Compound  Space group  Case  Theory  Remark  Result
WO3 in the amorphous state  -  reaction W-O + H2O → W-OH + H-O of one molecule with one W-O bond, at one 1.84 Å bond picked for a low product, with the attacked W bonded to 4 O, and the leaving O to 2 W at an angle of 122° to the bond  r2SCAN+rVV10  a learned potential made the glass; its cells are open ones, with large voids  ZPE(products) − ZPE(free reactant molecule) − ZPE(empty glass) 0.02 eV
m-ZrO2  -  Ca substitutional on Zr paired with a Cl substitutional on O (Ca_Zr–Cl_O), charge -2, spin 1/2, on the O site with 3 Zr at a mean 2.09 Å, about C1 symmetry, nucleus: Zr with 6 O at 2.05 to 2.29 Å and 1 Cl at 2.47 Å, with the most spin  DD-PBE0 on HSE06 geometries  hardly checked against measurements for such a metal; the orbital term is left out, and may be large; the isotropic part lacks core polarization  ⁹¹Zr anisotropic hyperfine coupling constant b (A∥ = a + 2b) -9.84 MHz
anatase-based superlattice with TiO2 and HfO2 layers parallel to the (100) plane  -  2 and 2 cation planes in turn, stress-free, space group P2/c, the ideal anatase cell's axes  DFT (PBEsol)  not checked against measurements; functionals give different space groups  unit-cell dimension a 3.847 Å; cell length b 3.924 Å; unit cell parameter c 10.111 Å; volume per f.u. 38.16 Å3; largest deviation of α, β or γ from 90° 0.5 °
Zn-substituted GaAlAs2 (P-4m2, 12.5% of the Al sublattice, dopant concentration 1.4×10²¹ cm⁻³)  -  ordered alloy, periodic array of neutral dopants, at the undoped r2SCAN lattice, no spin-orbit coupling  TASK on r2SCAN geometries  the same calculation in HSE06 missed its lab check  hole optical mass from rigid-band filling of the pure host to the same carrier concentration 0.503 mₑ; unscreened plasma frequency ħω_p (rigid-band model of the undoped host, same hole density) 1.94 eV
4H-SiC/SiO2 heterostructure formed on the polar faces (model no. 4)  -  C atom (bonded to 1 O at 1.40 Å and 3 C at 1.63 to 1.67 Å; bonded to the added O; 0.9 Å into the 4H-SiC from the interface at the Si face (0001) of 4H-SiC) at a regular C-C bond with added O (charge 0; 0.5 Å into the 4H-SiC from the interface at the Si face (0001) of 4H-SiC) in a stack  PBEsol ΔSCF on HSE06 geometries  atoms' shifts narrowly missed their lab check; one small model of the interface; a bond of the stack has broken; the named bond stays whole, and another breaks  C 1s chemical shift relative to the same atom in the absence of the defect 1.45 eV; contribution of initial-state effects to the carbon 1s XPS shift compared with the same atom without the defect 1.49 eV; final-state contribution to the C 1s core-level shift relative to the same atom without the defect -0.04 eV
ZnEt2 adsorbed on hydroxylated α-Al2O3(1-102), with 4.1 terminal OH and 4.1 bridging OH per nm²  -  coverage 0.82 per nm², intact  rev-vdW-DF2//r2SCAN+rVV10  not checked against measurements  electronic adsorption energy ΔE_ads, exothermic negative -0.92 eV
hexagonal Al1 C1 Ti2  P63/mmc, No. 194  (10-10) cleavage, MAX-phase structure, a corrugated cut whose sides interlock by 0.88 Å, with Al outermost on both sides  RPBE on rescaled r2SCAN geometries  not checked against measurements; may be of another magnetic state; this cut was chosen for its relaxed work, and a flat one may break fewer bonds  rigid W_sep (both faces together, unrelaxed) 3.79 J/m2; σ_max of the rigid traction–separation curve (estimated at the r²SCAN peak position) 27.7 GPa
Al2O3 on the Ga-terminated (001) face of GaAs  -  Ga dangling bond (backed by two As and one O) (charge 0; spin moment 1 μB; 0.5 Å into the GaAs from the interface; nearest its centre are Ga at 0.0 Å, O at 1.9 Å and As at 2.5 Å) in a stack  PBEsol on HSE06 geometries  atoms' shifts narrowly missed their lab check; one small model of the interface  defect-induced initial-state Ga 2p core-level shift for one atom 0.0 Å from the defect center -0.03 eV; defect-induced initial-state O 1s core-level shift for one atom 1.9 Å from the defect center -0.01 eV; defect-induced As 3d XPS binding energy shift in the initial-state approximation, averaged over 2 atoms located 2.5 Å from the center of the defect 0.04 eV; defect-induced initial-state Al 2p core-level shift for one atom 3.1 Å from the defect center 0.00 eV; initial-state O 1s core-electron binding energy shift (ΔCEBE) induced by the defect on one atom lying 3.5 Å from its centre, the lower in value of 2 classes at that radius 0.01 eV; change in O 1s binding energy on introducing the defect (initial-state model, single atom, higher in value of 2 kinds of site 3.5 Å from the defect centre) 0.08 eV
the aqueous cleavage of the Zr-O bond of Zr(OSiH3)2(OH)-OSiH3 (a cluster model of a silicate of Zr) by H3PO4  -  3 further explicit waters, etchant at 1 mol/L, a path on which the metal first binds the new group  LC-ωPBE-D3(BJ)/SMD//B3LYP-D4  this method missed its lab check; the metal has fewer neighbors than in many solids, so may react far more easily than its film; the metal may hold too few waters; ωB97M-V's barriers on metals are below measured ones; forms with a further bridge, which can be much lower, were left out  ΔG‡(25 °C, largest rise from reactants or any earlier minimum) 53.7 kJ mol⁻¹; log10 of the pseudo-first-order Eyring rate constant per bond in s⁻¹ at 25 °C and 1 mol/L etchant 3.4
orthorhombic Ni1 Si1  Pnma, No. 62  suspended (001)-oriented film, 1.11 nm in thickness,, 16 atomic layers, both faces Si-terminated and cut 0.59 Å above the next Ni layer, with 5.9 O atoms/nm² adsorbed in an ordered layer on the top face  DFT (r2SCAN)  -  N(EF) per atom of the conductor 0.314 states/(eV atom)
zinc blende SiC  -  antisite Si on the C sublattice (Si_C), 3C polytype, charge +1, spin 1/2, about Cs symmetry, nucleus: C with 4 Si at 1.88 to 1.89 Å, 3.12 Å from the atom with the most spin  hybrid DFT (HSE06)  -  carbon-13 contact hyperfine coupling 4.67 MHz; axial component b of the carbon-13 hyperfine tensor (A∥ = a + 2b) 4.02 MHz; site spin magnetisation (Voronoi-cell integration) 0.036 electrons; site-projected net spin of s character (PAW sphere) 0.001 electrons; l = 1 component of the spin population in the atom's PAW sphere 0.021 electrons
Si(111), with one OH on each top Si atom  -  band of the symmetric Mo-O stretch of O bonded to Mo (one mode per cell) at the reacting site after the step O-H* + MoO2Cl2 → O-MoO2Cl* + HCl, 1.2 nm² cell  r2SCAN+rVV10  an idealized termination; the product may have lower forms  average bond length for the stretching mode 1.698 Å; Cartesian force constant of the bonded pair projected onto the bond axis 46.6 eV/Å²
Ge(111) with a single hydrogen atom chemisorbed on each first-layer germanium atom  -  etch step (*Ge)GeH(OH)2 → *GeH + Ge(OH)2(g) (Ge(OH)2 leaving), 1.25 nm² cell  HSE06-D3(BJ)//r2SCAN+rVV10 with a CCSD(T) cluster correction  r2SCAN+rVV10 missed its lab check on desorption  reaction energy (products separated) 0.91 eV; E_des of the gaseous product 0.24 eV
amorphous SrTiO3  -  reaction Sr-O + H2 → Sr-H + H-O of one molecule with one Sr-O bond, at one 2.47 Å bond picked for a low product, with the attacked Sr bonded to 8 O, and the leaving O to 1 Ti and 2 Sr at angles of 102° and 117° to the bond  r2SCAN on r2SCAN+rVV10 geometries  not checked against measurements; a learned potential made the glass; other bonds change too; the search is unsure in glasses with a metal  reactant complex energy with respect to the isolated molecule and the empty glass 0.41 eV
gaseous GeCl2(OiPr)  -  name: dichloro(isopropoxo)germanium  CCSD(T)//ωB97X-D3(BJ)  not checked against measurements  ionisation energy (vertical) 8.89 eV; electron affinity (vertical) 2.48 eV; EA_ad 3.56 eV; VDE of the anion 4.44 eV
single W adatom on the Al(111) surface alloy with 25 at.% Ag in the outermost layer  -  -  DFT (PBEsol)  the same calculation in r2SCAN+rVV10 missed its lab check on metal adatoms; the adatom is metastable, as it's lower once it enters or rearranges the surface; functionals disagree on its spin; the added element's arrangement is assumed  energy of adsorption from the free atom (negative for stable adsorption) -3.997 eV